{"compound": "cubic TiV₄W", "space_group": "#216", "system": "+2% isotropic strain within the (001) plane", "method": "r2SCAN", "average DOS within approximately ±0.2 eV of the Fermi level [states/eV per atom]": 1.427, "E(ε) − E(0) [meV/atom]": 5.781, "average in-plane stress (tensile positive) [GPa]": 3.637}